Q: What does transition-state theory on r2SCAN+rVV10 give for RuO4 adsorbed on a full inhibitor layer of trimethoxy(propyl)silane (bound by Si(nPr)(OMe)3 + H* → SiC5H13O2* + CH4O; 2.8 per nm²), less one molecule per cell, on amorphous SiO2 surface with an OH density of 4.1 nm⁻² (simulation cell cross-section 1.45 nm²) (remark: not checked against measurements; one patch of a glass that a learned potential made; the slab has a lower form; with estimated vibrations)?
A: The molecular desorption activation energy from the local Arrhenius slope at 250 °C is 0.57 eV, the log10 of the frequency factor for molecular desorption in s⁻¹ at 250 °C is 15.4, the log10 of the first-order rate constant for molecular desorption in s⁻¹ at 150 °C is 8.6, the log10 of the first-order rate constant for molecular desorption in s⁻¹ at 250 °C is 9.9 and the log10 of the first-order rate constant for molecular desorption in s⁻¹ at 350 °C is 10.8.